Q: What does RPBE//rev-vdW-DF2 give for the reaction Al(CH3)Cl2* → Al(CH3)Cl* + Cl* on Ru(0001) (remark: a bond is so stretched that an adsorbate may be little more than its pieces; the path may not begin at the reactant's pose; no saddle, as the path falls straight to the products; the top lies below the separated reactants or products)?
A: The ΔE_max of the proposed path vs. adsorbed reactant is -0.02 eV.

Task: estimate the optB88-vdW//rev-vdW-DF2 result for the reaction Al(CH3CH(CH2)CH3)3* → Al(CH3CH(CH2)CH3)2* + CH3CH(CH2)CH3* on Al-terminated θ-CuAl2(001) precovered with 2.7 CH3CH(CH2)CH3 per nm² (surface cell area 1.83 nm²) (remark: the same calculation in rev-vdW-DF2 missed its lab check on clean surfaces' barriers; the layer rearranges into a higher form than its reference, and a lower one may exist; it may split as it lands; the search may have missed a lower arrangement of the layer; no saddle, as the path falls straight to the products).
Answer: ΔE_max of the proposed path vs. adsorbed reactant 0.20 eV

Q: What does rev-vdW-DF2 give for cyclo[C(CH2CH3)(SiH)CHCHCHCH](ad) → C2H5C5H4(ad) + SiH(ad) on NiSi2(111) (Si-terminated) (remark: this method missed its lab check; no saddle, as the path falls straight to the products)?
A: The ΔE_max of the proposed path vs. adsorbed reactant is 0.46 eV.

Task: estimate the RPBE//rev-vdW-DF2 result for the elementary step MoO(OH)Cl2* + * → MoOCl2* + OH* on Si-terminated Mo5Si3(110) (remark: a bond is so stretched that an adsorbate may be little more than its pieces; the barrier may be far too high, as the path may not begin at the reactant's lowest pose; no saddle, as the path falls straight to the products).
Answer: ΔE_max of the proposed path vs. adsorbed reactant 0.66 eV